FeVO4 (F-43m) was studied in DFT (PBE), where its density ρ equals 2.03 g/cm3 and its cohesive energy (E_coh) equals 5.72 eV/atom. Experiment gives FeVO4 (P-1) a density of 3.68 g/cm³.

tetragonal Rb2FeO2 (I4/mmm, #139) was studied in r2SCAN meta-GGA, where its density ρ equals 3.79 g/cm3, its ΔE vs. competing phases equals 180 meV/atom, its cohesive energy (E_coh) equals 3.65 eV/atom and its density of states at the Fermi level equals 0.27 per eV per atom.

cubic AgPtO3 (Fd-3m, #227) was studied in r2SCAN meta-GGA, where its density ρ equals 9.22 g/cm3, its cohesive energy (E_coh) equals 3.84 eV/atom and its density of states at the Fermi level equals 0.543 per eV per atom.

tetragonal Zn3Fe9O16 (P-4m2, #115) was studied in r2SCAN+U, where its density ρ equals 5.24 g/cm3 and its ΔE vs. competing phases equals 4 meV/atom.